BaZrGe2 in Pmn21; PBE; average DOS within approximately ±0.2 eV of the Fermi level: 0.592 states/eV per atom
NbWMo, (010) film, about 9 Å thick (on the ordered crystal's own axes), with Si for the outermost Mo; PBE; E_vac − EF: 4.5 eV
AuCu3, film, in (111) orientation,, about 11 Å thick, with Ag for the outermost Cu; PW91; E_vac − EF: 4.8 eV
CaMg4O5 in R-3m; MACE-MPA-0+D3(BJ) (machine-learned potential); E_form: -3.0 eV atom⁻¹